Computed values

r2SCAN predicts that orthorhombic ZnAu<sub>3</sub>Sr<sub>2</sub> (Fmmm) has a reflectance at 450 nm of 50 %, a reflectance at 550 nm of 52 %, a reflectance at 633 nm of 48 % and a reflectance at 650 nm of 49 %.

HSE06 predicts that K3AcU2Te6 (C2/m) has a calculated direct band gap of 1.29 eV.

r2SCAN predicts that Nb2VSe4 (C2/m) has a stiffness matrix element C<sub>46</sub> of 11.8 GPa.

r2SCAN+U+rVV10 gives monoclinic IrCu<sub>5</sub>Cl<sub>12</sub> (C2/m) a saturation magnetization of 0.13 T and a spin polarization ratio at the Fermi level of -100 %.

r2SCAN+U gives monoclinic PuNaRb<sub>2</sub>Br<sub>6</sub> (P2<sub>1</sub>/c) a Pu magnetic moment of 4.81 μ_B.

r2SCAN gives hexagonal Sn<sub>4</sub>Th<sub>5</sub> (P6<sub>3</sub>/mcm) an average Bader charge of Th of 1.16 e and an average Bader charge of Sn of -1.45 e.

r2SCAN+rVV10 gives monoclinic Er<sub>2</sub>TbNa<sub>3</sub>Te<sub>6</sub> (C2/m) an E<sub>f</sub> of -1.56 eV atom⁻¹.

r2SCAN+rVV10 gives orthorhombic In<sub>4</sub>Ba<sub>5</sub>Te<sub>4</sub>Se<sub>7</sub> (Imm2) a formation energy relative to the convex hull of 1 meV atom⁻¹, a cohesive energy of the solid of 4.04 eV atom⁻¹, a D<sub>calc</sub> of 5.40 g cm⁻³ and a formation energy per atom including spin-orbit coupling of -1.506 eV atom⁻¹.

r2SCAN gives Li3Rh3GeO8 (R-3m) a d<sub>NN</sub>(Ge–O) of 1.91 Å, a d<sub>NN</sub>(Rh–O) of 2.05 Å and a d<sub>NN</sub>(Li–O) of 2.16 Å.

r2SCAN+rVV10 predicts that triclinic Sb(CH<sub>3</sub>)(N<sub>3</sub>)<sub>2</sub> (P-1) has a d<sub>NN</sub>(C–H) of 1.09 Å, a distance between nearest nitrogen atoms of 1.14 Å and a d<sub>NN</sub>(Sb–C) of 2.14 Å.

r2SCAN predicts that tetragonal InAu<sub>2</sub>Tm<sub>2</sub> (P4/mbm) has a volume per atom of 22.4 Å³/atom.

r2SCAN gives rhombohedral NaSr<sub>3</sub>Be<sub>3</sub>B<sub>3</sub>O<sub>9</sub>F<sub>4</sub> (R3m) an in-plane (ab) hole effective mass of 2.1 m_e and a m<sub>h</sub>* along c of 2.4 m_e.

r2SCAN predicts that tetragonal Ga<sub>2</sub>Ni<sub>4</sub>Sr (I4/mcm) has an ε<sub>2</sub>^inter(3 eV) of 9.0 and an ε<sub>2</sub>^inter(5 eV) of 5.9.

r2SCAN predicts that Mg3Ni2Ga2 (Pbcm) has an E<sub>f</sub> of -0.30 eV atom⁻¹.

r2SCAN + SOC predicts that orthorhombic BaSi<sub>2</sub>O<sub>2</sub>N<sub>2</sub> (Pbcn) has an energy separation of the spin-split valence bands of 0.00 meV, an α (VB spin splitting) of 0.00 eV Å, a SOC-induced conduction-band spin splitting of 0.00 meV and a CB spin-splitting coefficient α of 0.00 eV Å.

r2SCAN gives orthorhombic IrNi<sub>3</sub>Y<sub>4</sub> (Pmm2) a ⟨V<sub>Bader</sub>⟩(Y) of 16.5 Å³, a ⟨V<sub>Bader</sub>⟩(Ni) of 23.0 Å³ and a ⟨V<sub>Bader</sub>⟩(Ir) of 29.3 Å³.

r2SCAN+U shifted to the HSE06 gap gives monoclinic UMg<sub>2</sub>Li<sub>3</sub>O<sub>6</sub> (C2/m) a refractive index approximately perpendicular to (001) at a wavelength of 589 nm of 1.84, a refractive index along the b axis at 589 nm of 1.91 and a 589 nm refractive index along an indicatrix axis inclined at 7° to a of 1.93.

r2SCAN predicts that Sr2SnS5 (P21212) has an electron effective mass along the a axis of 0.34 m_e, a c-axis electron effective mass of 0.47 m_e and a m<sub>e</sub>*[010] of 0.65 m_e.

r2SCAN+rVV10 predicts that trigonal InHoPbBr<sub>6</sub> (P-31c) has a density-of-states mass of conduction electrons of 1.8 m_e, a CB effective density of states at room temperature of 6e+19 cm^-3, a CB1–CB2 separation of 0.00 eV, an effective hole mass of 1.7 m_e, an effective hole mass for density of states calculations of 2.0 m_e and a N<sub>v</sub> at room temperature of 7.1e+19 cm^-3.

r2SCAN+rVV10 predicts that monoclinic C<sub>15</sub>H<sub>18</sub>ClF<sub>2</sub>NO (C2) has an electric field gradient V<sub>zz</sub> at O of -19.3 ×10²¹ V/m², an EFG asymmetry parameter η at the O site of 0.85, an O NQCC (absolute value) of 11.9 MHz, a highest pure quadrupole resonance frequency of oxygen of 3.23 MHz, an electric field gradient V<sub>zz</sub> at N of -3.37 ×10²¹ V/m² and an EFG asymmetry parameter η at the N site of 0.49.

r2SCAN gives marcasite-type chromium diantimonide a density of states at the Fermi level with spin-orbit coupling of 0.24 per eV per atom.

r2SCAN predicts that monoclinic ZrAg<sub>2</sub>F<sub>6</sub> (P2<sub>1</sub>/c) has an electron effective mass m* along a direction tilted 6° from the reciprocal axis a* of 0.58 m_e, a m<sub>e</sub>*[010] of 0.63 m_e and an effective mass of electrons at an angle of 6° to the crystallographic c axis of 0.66 m_e.

r2SCAN gives orthorhombic Sn<sub>2</sub>PdYb (Cmcm) an ε<sub>2</sub>^inter(3 eV) of 14 and an ε<sub>2</sub>^inter(5 eV) of 7.5.

r2SCAN+rVV10 shifted to the HSE06 gap gives triclinic C<sub>16</sub>H<sub>14</sub>F<sub>2</sub>O<sub>3</sub>S (P1) a threshold energy for direct absorption of 1 per micrometer of 4.25 eV, a calculated absorption onset relative to the band gap of 0.28 eV, a threshold energy for direct absorption of 10 per micrometer of 4.74 eV, a direct absorption coefficient at 589 nm of 0.00 per μm and an ideal solar cell efficiency for a 0.5 μm thick absorber with direct absorption only of 0.0 %.

r2SCAN+rVV10 predicts that orthorhombic Bi<sub>2</sub>Zr<sub>3</sub> (Pnma) has a ⟨V<sub>Bader</sub>⟩(Zr) of 19.1 Å³ and a ⟨V<sub>Bader</sub>⟩(Bi) of 33.3 Å³.

r2SCAN+U+rVV10 predicts that monoclinic Fe<sub>3</sub>LiCl<sub>8</sub> (C2/m) has an average Bader charge of Li of 0.91 e, an average Bader charge of Fe of 1.47 e and an average Bader charge of Cl of -0.67 e.

r2SCAN predicts that rhombohedral Pt<sub>12</sub>PdNi<sub>6</sub> (R-3) has a resistivity–mean free path product along the worst axis of 12.9 ×10⁻¹⁶ Ω m² and a current spin polarization of 22 %.

r2SCAN+rVV10 gives trigonal Bi<sub>2</sub>Mg<sub>2</sub>Eu (P-3m1) a d<sub>NN</sub>(Mg–Bi) of 2.92 Å and a d<sub>NN</sub>(Eu–Bi) of 3.37 Å.

r2SCAN predicts that monoclinic potassium hexafluorocuprate(III) (K<sub>3</sub>CuF<sub>6</sub>) (P2<sub>1</sub>/c) has a magnetization M of 0.00 μB per atom.

r2SCAN predicts that tetragonal AgPdLaGe<sub>2</sub> (I-4m2) has an unscreened plasma frequency of 5.24 eV, a root-mean-square Fermi velocity of 7.65 ×10⁵ m/s, a λ × ρ<sub>0</sub> of 14.0 ×10⁻¹⁶ Ω m², a minimum plasma frequency of 4.62 eV, a plasma frequency along the direction where it is highest of 6.30 eV and a resistivity scaling figure of merit ρλ for the best axis of 9.73 ×10⁻¹⁶ Ω m².

r2SCAN predicts that V4Rh4Ir5 (I4/m) has an ε<sub>2</sub>^inter(0.5 eV) of 135, an ε<sub>2</sub>^inter(0.75 eV) of 82, an ε<sub>2</sub>^inter(1 eV) of 68, an ε<sub>2</sub>^inter(1.25 eV) of 61, an ε<sub>2</sub>^inter(1.5 eV) of 56 and an ε<sub>2</sub>^inter(2 eV) of 48.

r2SCAN+rVV10 predicts that tetragonal Ca<sub>2</sub>Ra<sub>2</sub>Sb<sub>2</sub>O (I4/mmm) has an electric field gradient V<sub>zz</sub> at Ra of 2.42 ×10²¹ V/m², an EFG asymmetry parameter η at the Ra site of 0.00, an electric field gradient V<sub>zz</sub> at Ca of -3.15 ×10²¹ V/m², an EFG asymmetry parameter η at the Ca site of 0.11, a Ca NQCC (absolute value) of 3.11 MHz and a highest pure quadrupole resonance frequency of calcium of 0.666 MHz.